We ran r²SCAN on a neutral arsenic antisite on the sulfur site (AsS) (next to 2 As and 1 In) in a sheet of InAsS₃ (20-atom cell, from the pure elements) and found that its defect formation energy is 1.25 eV.
When the neutral copper self-interstitial (Cuᵢ) in triclinic Sn₄Cu₅Au (P1) (30-atom cell, from the pure elements) is calculated with optPBE-vdW (remark: doubtful: it includes the strain energy of another functional's geometry), the defect formation energy is 0.21 eV.
When a neutral Co-on-Pt antisite in CrCoPt2 (P4/mmm) (32-atom cell, from the pure elements) is calculated with r²SCAN (remark: doubtful: the cell may not be fully relaxed), the defect formation energy is 0.97 eV.
We ran OFR2 on a neutral Mo vacancy (8-fold site) in Mo5Cr4 (I4/mmm) (27-atom cell, Cr-rich) (remark: doubtful: it includes the strain energy of another functional's geometry) and found that its defect formation energy is 2.81 eV.
When a neutral bismuth antisite on the nickel site (BiNi) (site 3 of 3) in tetragonal Bi₈Ni₃Y₄ (P4̄m2) (30-atom cell, from the pure elements) is calculated with HSE06 (remark: doubtful: it includes the strain energy of another functional's geometry), the defect formation energy is 2.19 eV.
We ran r²SCAN on a neutral interstitial nitrogen atom (Nᵢ) in tetragonal MoTa (P4mm) (24-atom cell, Ta-rich) and found that its defect formation energy is -2.03 eV.
When a neutral platinum antisite on the zirconium site (PtZr) in trigonal PtZr₂S₆ (P3̄m1) (36-atom cell, from the pure elements) is calculated with r²SCAN+rVV10, the defect formation energy is 5.14 eV.
We ran PBEsol on a neutral selenium-site vacancy (VSe) (site 2 of 2) in monoclinic Ge₅S₂Se₂Te (Cm) (30-atom cell, from the pure elements) and found that its defect formation energy is 2.37 eV.